DFT results

crystal, symmetry, case, functional, remark, formation enthalpy [eV/atom]
Hf₂ZrMoO₈, "P2, No. 3", -, r²SCAN, doubtful: it includes the strain energy of another functional's geometry, -3.32
ZnSiSb₂, "P3m1, No. 156", -, PET-OMAD-S (machine-learned potential), -, 0.12
InB₇N₈, "Cm, No. 8", -, PET-MAD-S 1.6+D3(BJ) (machine-learned potential), -, -1.00
Y₅CoSb₃, "P6₃/mcm, No. 193", -, GGA-PBE, -, -0.81
AgCu₂Sn, "Pm, No. 6", -, GGA-PBE, -, 0.04
Al₄B₂N₃As₃, "P3m1, No. 156", -, LDA, doubtful: it includes the strain energy of another functional's geometry, -0.53
ReMn₅Pt₂, "P4/mmm, No. 123", -, SevenNet-l3i5 (machine-learned potential), doubtful: it relaxed to a cell whose proportions differ from the given one's by over 8%, -0.10
ZrSSe, -, sheet, LDA, -, -1.48
InAl₃N₄, "P-6m2, No. 187", -, PET-OMat-S (machine-learned potential), -, -0.81
GeSi₃O₈, "C2, No. 5", -, GGA-PBEsol, -, -2.55
NbSnS4, Cmmm, -, SCAN, doubtful: it includes the strain energy of another functional's geometry, -0.65
SnGe₂Si₂, "R3m, No. 160", -, GGA-PBE, -, 0.09
ScInGa2O6, R3, -, GGA-PBE, doubtful: it includes the strain energy of another functional's geometry, -2.13
Sc2Sb2Se3Te3, Cm, -, LDA, -, -0.72
Ba₂ScTaO₆, "Amm2, No. 38", -, GGA-PBE, -, -3.13
Bi4Sn, I4/mmm, -, PET-OMAD-S (machine-learned potential), -, 0.05